Q: What does r2SCAN+rVV10 give for polar orthorhombic (Pca21) HfO2 with Sc on 6.25% of the cation sites and compensating vacancies on 1.56% of the O sites (clamped to the polar phase's (001) plane at -1% biaxial strain, in its own lowest orientation, one quasi-random Hf30Sc2O63 cell)?
A: The cell volume normalized per cation site is 32.68 Å^3 and the average in-plane normal stress, (σ1 + σ2)/2, tension positive is -4.9 GPa.